Simulation summary

ZrRu4Sn3 (I4/mmm); DFT-HSE06; theoretical band gap 0.00 eV
Tl2ZrBr6 (R-3); DFT-HSE06; theoretical band gap 3.56 eV
Ca2CuRuO6 (P21/c); DFT-HSE06; theoretical band gap 1.00 eV
CuMnS2 (I-42d); DFT-HSE06; theoretical band gap 0.00 eV
LaCeCu2O2Te2 (P4mm); DFT-HSE06; theoretical band gap 2.15 eV
Na3Ce2(CO3)4F (P63/mmc); DFT-HSE06; theoretical band gap 4.62 eV
RbTlSnBr4 (I4mm); DFT-HSE06; theoretical band gap 1.50 eV
Tl3Er3ZrSe8 (R-3m); r2SCAN+rVV10 (remark: 4f levels left out); theoretical band gap 0.88 eV